Simulation summary

Crystal; Symmetry; Theory; dip position in the reflection spectrum [nm]; Minimum reflectance of the dip [%]
CuTi3S6; R-3; r2SCAN; 420; 29